DFT results

Within r²SCAN, Sn3Ag2La2 (Cmcm) is found to have a resistivity times mean free path along worst axis of 93.8 ×10⁻¹⁶ Ω m².

Within r²SCAN, In4Ag2Mg5 (Pbam) is found to have a resistivity times mean free path along worst axis of 18.0 ×10⁻¹⁶ Ω m².